Calculated properties

Formula  Space group  Case  Theory  Remark  Result
alpha-Al₂O₃  R3̄c  substitutional silicon on the aluminum site, in its lowest form at each charge  DFT (r2SCAN)  not checked against measurements  Ω_rel for q = +1 with EF at the valence-band maximum -2.4 Å³; defect relaxation volume in charge state +1 at EF = E_CBM 5.6 Å³; gradient of formation energy against tensile biaxial strain, (001) plane, charge +1, p-type limit (EF at VBM) 148 meV/%; strain coefficient of the formation energy for uniaxial stress along [100], tension positive, charge state q = +1, EF = VBM 52 meV/%
rutile GeO₂  P4₂/mnm  substitutional zirconium on the germanium site, in its lowest form at each charge  hybrid DFT (HSE06)  not checked against measurements  Ω_rel at q = 0 10.7 Å³; formation energy sensitivity to equibiaxial tensile strain in the (001) plane for the defect with charge 0, ∂E_form/∂ε -163 meV/%; strain derivative of the defect formation energy under uniaxial tension along [100], charge state 0 -45 meV/%
C54 TiSi₂  Fddd  titanium vacancy  DFT (r2SCAN)  not checked against measurements  relaxation volume -3.3 Å³; strain derivative of the formation energy under tensile biaxial strain in the (001) plane 68 meV/%; formation energy change per unit tensile strain under [100] uniaxial stress 51 meV/%
θ-CuAl2  I4/mcm  Sn on Cu's site  DFT (PBEsol)  not checked against measurements  relaxation volume 19.3 Å³; strain derivative of the formation energy under tensile biaxial strain in the (001) plane -114 meV/%; formation energy change per unit tensile strain under [100] uniaxial stress -37 meV/%
cubic C  Fd3̄m  aluminum–oxygen complex (Al_C–O_C), in its lowest form at each charge  DFT (r2SCAN)  -  Ω_rel at q = 0 11.9 Å³; min. slope of formation energy vs. (001) biaxial tensile strain across orientational variants of the defect, charge 0 -656 meV/%; largest (most positive or least negative) strain derivative of the formation energy among defect orientations, (001) biaxial tension, q = 0 -479 meV/%; minimum ∂E_form/∂ε over orientations, uniaxial tension along [110] with lateral relaxation, charge state 0 -421 meV/%; strain derivative of the defect formation energy for uniaxial stress along [110] (tensile strain positive), charge state 0, maximum over defect orientations -226 meV/%
cubic AlLi  Fd3̄m  aluminum vacancy  DFT (r2SCAN)  a host atom left its site as it relaxed  relaxation volume in a 256-site supercell -4.9 Å³; distance from the vacancy to the nearest Li atom 1.97 Å
3C-SiC  F4̄3m  substitutional gallium on the silicon site, in its lowest form at each charge  DD-r2SCAN  not checked against measurements  Ω_rel at q = 0 4.4 Å³; formation energy sensitivity to equibiaxial tensile strain in the (001) plane for the defect with charge 0, ∂E_form/∂ε -87 meV/%; minimum ∂E_form/∂ε over orientations, uniaxial tension along [110] with lateral relaxation, charge state 0 -67 meV/%; strain derivative of the defect formation energy for uniaxial stress along [110] (tensile strain positive), charge state 0, maximum over defect orientations -25 meV/%
cubic CaF₂  Fm3̄m  fluorine–hydrogen complex (Fᵢ–Hᵢ), in its lowest form at each charge  DD-r2SCAN  not checked against measurements  Ω_rel for q = +1 with EF at the valence-band maximum 13.0 Å³; defect relaxation volume in charge state +1 at EF = E_CBM 24.3 Å³
monoclinic ZrO2  P21/c  interstitial C, in the lowest form on its migration path  DD-r2SCAN  not checked against measurements  Ω_rel for q = -2 with EF at the valence-band maximum 13.7 Å³; defect relaxation volume in charge state -2 at EF = E_CBM 13.1 Å³
monoclinic HfO₂  -  vanadium in an interstitial position, in the lowest form on its migration path  DFT (PBEsol)  a rival form or path lies close; not checked against measurements  Ω_rel for q = +2 with EF at the valence-band maximum 5.9 Å³; defect relaxation volume in charge state +2 at EF = E_CBM 8.9 Å³
cubic Y₂O₃  -  substitutional nickel on the yttrium site, in its lowest form at each charge  DFT (r2SCAN)  not checked against measurements  Ω_rel at q = 0 -13.5 Å³
β-Si₃N₄  -  indium in an interstitial position, in the lowest form on its migration path  DFT (r2SCAN)  not checked against measurements  Ω_rel for q = +1 with EF at the valence-band maximum 7.6 Å³; defect relaxation volume in charge state +1 at EF = E_CBM 9.9 Å³
hexagonal Al₃Zr₄  P6/mmm  carbon displaced off-center from the zirconium lattice site, the 2e Zr site  DFT (r2SCAN)  a host atom left its site as it relaxed  relaxation volume in a 189-site supercell -13.7 Å³; shortest defect–Al distance 2.19 Å; off-centre displacement of the C defect atom from its site 1.40 Å; Bader charge of the C defect atom -2.41 e
B2 NiAl  Pm-3m  Ir on Al's site  DFT (PBEsol)  not checked against measurements  relaxation volume 1.6 Å³; strain derivative of the formation energy under tensile biaxial strain in the (001) plane -12 meV/%; formation energy change per unit tensile strain under [100] uniaxial stress -4 meV/%
body-centered cubic Nb  -  substitutional zinc atom  DFT (r2SCAN)  the same calculation in PBEsol missed its lab check  relaxation volume -3.7 Å³; strain derivative of the formation energy under tensile biaxial strain in the (110) plane 19 meV/%; formation energy change per unit tensile strain under [100] uniaxial stress 12 meV/%
diamond cubic Si  Fd3̄m  silicon self-interstitial, in its lowest form at each charge  DD-r2SCAN  -  Ω_rel at q = 0 12.4 Å³; min. slope of formation energy vs. (001) biaxial tensile strain across orientational variants of the defect, charge 0 -126 meV/%; largest (most positive or least negative) strain derivative of the formation energy among defect orientations, (001) biaxial tension, q = 0 -83 meV/%; minimum ∂E_form/∂ε over orientations, uniaxial tension along [110] with lateral relaxation, charge state 0 -122 meV/%; strain derivative of the defect formation energy for uniaxial stress along [110] (tensile strain positive), charge state 0, maximum over defect orientations 4 meV/%